Computed values

| crystal | space group | case | expt. | theory | remark | magnetization M [Bohr magnetons per atom] |
|---|---|---|---|---|---|---|
| cubic WCo$_{7}$ | Fm-3m, no. 225 | - | - | HSE12s | - | 2.02 |
| orthorhombic Hf$_{5}$CrMn$_{6}$ | Immm, no. 71 | - | - | DFT-PBEsol | doubtful | 0.21 |
| B2 TiCo | Pm-3m | - | - | WC | - | 0.37 |
| monoclinic C$_{14}$H$_{24}$N$_{2}$NiO$_{15}$P$_{4}$ | C2/c, no. 15 | -2% isotropic strain within the (001) plane | - | DFT (LDA) | - | 0.03 |
| monoclinic CsTiSe$_{2}$ | C2/c, no. 15 | -3% isotropic strain within the (100) plane | - | LAK | - | 0.25 |
| Nd2InGa | P4/mmm | on the lattice of La2InGa | - | PBEsol+SOC | - | 1.84 |
| FeAl | Pnma | - | - | DFT-r2SCAN | - | 1.15 |
| NaCrS2 | P-3m1 | - | - | DFT-HSE06 | - | 0.75 |
| RuCo2NiAl2 | P3m1 | - | - | DFT-HSE06 | - | 0.52 |
| triclinic BaAg$_{2}$VTeS$_{2}$Se | P1, no. 1 | in the unit cell of BaAg$_{2}$HfTeS$_{2}$Se | - | DFT (LDA) | - | 0.12 |
| Mn6NiBi2 | P-62m | - | - | DFT (LDA) | doubtful: it relaxed to a cell whose proportions differ from the given one's by over 8% | 0.16 |
| monoclinic In$_{2}$Ga$_{2}$ZnCuO$_{8}$ | Pm, no. 6 | under uniaxial strain of +2% in the [010] direction | - | DFT-r2SCAN | - | 0.07 |
| trigonal Mn$_{2}$Rh$_{3}$Ge | P-3m1, no. 164 | 6 GPa | - | MS-PBEl | - | 1.50 |
| TiNb3S4Se4 | P3m1 | at 6 GPa | - | r²SCAN+D3(BJ)-ATM | - | 0.20 |
| hexagonal MnCoGe | P6$_{3}$/mmc, no. 194 | under uniaxial strain of -1.5% in the [11-20] direction | unstrained MnCoGe (Ni2In type, P63/mmc): saturation moment per atom = 0.92 μB (approximate) | DFT-HSE06 | - | 1.56 |
| triclinic Sr$_{2}$IrBiO$_{6}$ | P-1, no. 2 | - | - | DFT-HSE06 | not the ground state | 0.20 |